Formula; Symmetry; Case; Theory; Net magnetic moment [μB per atom]
Pd2Ni; -; (001) film, about 12 Å thick ({110} on the underlying cubic axes), with Cu for the outermost Pd; DFT-LDA; 0.3
Ti2V4Co5Ir; Imm2; -; r²SCAN; 0.8